Simulation summary

DFT (r2SCAN) predicts that Al_{Si}-H_{i} in α-quartz SiO2 (spin-polarized, total moment 1 μB at charge state -1 and 0 μB at charge state -2) (remark: one charge is never the lowest (negative U); the pair isn't bound at some charges; one vibration describes it poorly; such values missed their lab check) has a Huang–Rhys factor on the q = -1 potential energy surface, starting from the q = -2 structure of 57, an effective vibrational quantum ħΩ at charge -1 along the generalized coordinate Q between charge states -1 and -2 of 37 meV, a Huang–Rhys factor on the q = -2 potential energy surface, starting from the q = -1 structure of 32, an effective vibrational quantum ħΩ at charge -2 along the generalized coordinate Q between charge states -1 and -2 of 73 meV and a full width at half maximum of the emission band at 0 K for hole capture at charge -2 of 0.66 eV.